Q: What does MACE-MPA-0 (machine-learned potential) give for a neutral P antisite on the As site (site 3 of 3) in trigonal In6PAs3Sb2 [P3m1] (relative to the pure elements, supercell of 36 atoms)?
A: The defect formation energy is 0.07 eV.

Q: What does PBE+D3(BJ) give for a (11-20) slab of rhombohedral ordered AlP0.2As0.6Sb0.2 [R3m] (thickness t = 4.0 Å) (remark: doubtful: it includes the strain energy of another functional's geometry)?
A: The surface energy σ is 0.74 J/m^2.

Task: estimate the PBE result for a (100) slab of tetragonal rutile vanadium dioxide (thickness t = 11.5 Å).
Answer: density of electronic states g(E) within roughly 0.2 eV on either side of the Fermi level 0.462 states/eV per atom, spin polarisation near the Fermi level 96.57 % and maximum local spin moment 0.949 Bohr magnetons

Q: What does LDA give for the (10-10) surface of Mg3SSe2 [P-3m1] (13.1 Å film)?
A: The calculated lowest direct bandgap is 0.597 eV.